DFT results

AgCd₂AlS₄ [I4̄2m] by r2SCAN-L -> volume 23.4 Å³/atom
Ba₆TiO₈ [Fm3̄m] by HSE06 -> volume 20.0 Å³/atom
Ta3V3SiGe2 [P-62m] by mBEEF -> volume 14.9 Å³/atom
Hf2Co3Si4 [P21/c] by PBEsol -> volume 12.9 Å³/atom
CsKScInO4 [P-1] by SevenNet-l3i5 (machine-learned potential) -> volume 15.9 Å³/atom
cubic Rb3Bi [Fm-3m] by SevenNet-0 (machine-learned potential) -> volume 47.1 Å³/atom
CeY₃S₆ [P2₁/m] by MACE-MPA-0 (machine-learned potential) -> volume 23.9 Å³/atom
Tl₂GeF₆ [P3̄m1] by r2SCAN -> volume 15.7 Å³/atom